When P-3m1 Sc2C(01-11) on P-421m BaS3(100) is calculated with r²SCAN+rVV10, the shortest interfacial contact distance is 1.79 angstrom and the interfacial dipole shift is -1.42 eV. When YPO4(100) grown on SnO2(101), fit 2 is calculated with r²SCAN+rVV10 with HSE06 band edges, the VBO (YPO4 relative to SnO2) is -0.560 eV and the CBO (YPO4 relative to SnO2) is 4.46 eV. We ran r²SCAN+rVV10 on the MoSe2(0001)/HfSiO4(100) interface and found that its ideal work of separation is 0.406 J/m2, its shortest interfacial contact distance is 2.98 angstrom and its interfacial dipole shift is -0.239 eV. When the NbSe2(0001)/BaF2(110) interface is calculated with r²SCAN+rVV10, the shortest interfacial contact distance is 3.17 angstrom and the interfacial dipole shift is 0.315 eV.